Calculated properties

[DFT (r2SCAN)] Sn-doped Si (Fd-3m, 3.12 at.% substitutional Sn, 1.5×10²¹ cm⁻³), periodic array of neutral dopants, at the undoped r2SCAN lattice, site symmetry -43m (remark: not checked against measurements): average Sn nearest-neighbor distance = 2.526 Å, Sn offset from the regular lattice position = 0.00 Å, average nearest-neighbor distance of the replaced atom in the undoped crystal = 2.357 Å
[DFT (r2SCAN)] SiC (polytype 3C, space group F-43m, dopant Sn, Si-site dopant occupancy 3.12%, concentration 1.5×10²¹ cm⁻³), periodic array of neutral dopants, at the undoped r2SCAN lattice, site symmetry -43m (remark: not checked against measurements): average Sn nearest-neighbor distance = 2.084 Å, Sn offset from the regular lattice position = 0.00 Å, average nearest-neighbor distance of the replaced atom in the undoped crystal = 1.887 Å
[DFT (r2SCAN)] Sn-doped β-Ga2O3 (C2/m, 2.5% of Ga sites substituted, 9.5×10²⁰ cm⁻³), periodic array of neutral dopants, site beside 6 O, at the undoped r2SCAN lattice, site symmetry m (remark: not checked against measurements): average Sn nearest-neighbor distance = 2.063 Å, distance from Sn to its closest neighboring atom = 2.022 Å, maximum Sn–ligand bond length = 2.109 Å, Sn offset from the regular lattice position = 0.02 Å, average nearest-neighbor distance of the replaced atom in the undoped crystal = 1.998 Å
[DFT (r2SCAN)] Si3Ge (P-4m2) with Sn on 2.08% of the Si sites (7.5×10²⁰ cm⁻³), ordered alloy, periodic array of neutral dopants, site beside 2 Si and 2 Ge, at the undoped r2SCAN lattice, site symmetry mm2 (remark: not checked against measurements; another form is close in energy, and other methods may prefer it): average Sn nearest-neighbor distance = 2.549 Å, distance from Sn to its closest neighboring atom = 2.535 Å, maximum Sn–ligand bond length = 2.563 Å, Sn offset from the regular lattice position = 0.00 Å, average nearest-neighbor distance of the replaced atom in the undoped crystal = 2.379 Å, ⟨Δa/a⟩ expected on full cell relaxation = 0.304 %
[DFT (r2SCAN)] SiGe (space group F-43m) doped with Sn to 1.5×10²¹ cm⁻³ (6.25% substitution of Ge), ordered alloy, periodic array of neutral dopants, at the undoped r2SCAN lattice, site symmetry -43m (remark: not checked against measurements): average Sn nearest-neighbor distance = 2.533 Å, Sn offset from the regular lattice position = 0.00 Å, average nearest-neighbor distance of the replaced atom in the undoped crystal = 2.402 Å
[DFT (r2SCAN)] Sn-doped InGaZnO4 (R3m, 11.1% of Zn sites substituted, 1.4×10²¹ cm⁻³), crystal with Ga and Zn in separate layers, periodic array of neutral dopants, at the undoped r2SCAN lattice, site symmetry m (remark: not checked against measurements; the cell's shape limits the site symmetry): average Sn nearest-neighbor distance = 2.107 Å, distance from Sn to its closest neighboring atom = 2.100 Å, maximum Sn–ligand bond length = 2.112 Å, Sn offset from the regular lattice position = 0.01 Å, average nearest-neighbor distance of the replaced atom in the undoped crystal = 1.987 Å
[DFT (r2SCAN)] tin-doped GaAs (F-43m) with a dopant concentration of 3.4×10²⁰ atoms/cm³ (1.56% of the gallium replaced), periodic array of neutral dopants, at the undoped r2SCAN lattice, site symmetry -43m (remark: not checked against measurements): average Sn nearest-neighbor distance = 2.604 Å, Sn offset from the regular lattice position = 0.00 Å, average nearest-neighbor distance of the replaced atom in the undoped crystal = 2.454 Å
[DFT (r2SCAN)] SiC (polytype 3C, space group F-43m, dopant Sn, C-site dopant occupancy 6.25%, concentration 3.0×10²¹ cm⁻³), periodic array of neutral dopants, at the undoped r2SCAN lattice, site symmetry -43m (remark: not checked against measurements): average Sn nearest-neighbor distance = 2.270 Å, Sn offset from the regular lattice position = 0.00 Å, average nearest-neighbor distance of the replaced atom in the undoped crystal = 1.887 Å
[DFT (r2SCAN)] hexagonal SiC (4H, P6₃mc) containing 3.8×10²⁰ Sn atoms/cm³ in place of 0.781% of the Si atoms, periodic array of neutral dopants, site beside 4 C (hexagonal), at the undoped r2SCAN lattice, site symmetry 3m (remark: not checked against measurements; another form is close in energy, and other methods may prefer it): average Sn nearest-neighbor distance = 2.088 Å, distance from Sn to its closest neighboring atom = 2.086 Å, maximum Sn–ligand bond length = 2.094 Å, Sn offset from the regular lattice position = 0.01 Å, average nearest-neighbor distance of the replaced atom in the undoped crystal = 1.888 Å, ⟨Δa/a⟩ expected on full cell relaxation = 0.123 %
[DFT (r2SCAN)] InAs (space group F-43m) doped with Sn to 1.1×10²¹ cm⁻³ (6.25% substitution of In), periodic array of neutral dopants, at the undoped r2SCAN+rVV10 lattice, site symmetry -43m (remark: not checked against measurements): average Sn nearest-neighbor distance = 2.663 Å, Sn offset from the regular lattice position = 0.00 Å, average nearest-neighbor distance of the replaced atom in the undoped crystal = 2.634 Å
[DFT (r2SCAN)] tin-doped InP (F-43m) with a dopant concentration of 7.3×10²⁰ atoms/cm³ (3.7% of the indium replaced), periodic array of neutral dopants, at the undoped r2SCAN+rVV10 lattice, site symmetry -43m (remark: not checked against measurements): average Sn nearest-neighbor distance = 2.576 Å, Sn offset from the regular lattice position = 0.00 Å, average nearest-neighbor distance of the replaced atom in the undoped crystal = 2.549 Å